First-principles data

At the rVV10 level, a 2D sheet of ZnI2 (zinc diiodide) (No. 137) (1-layer-thick film) shows an E_vac − E_CBM of 3.54 eV.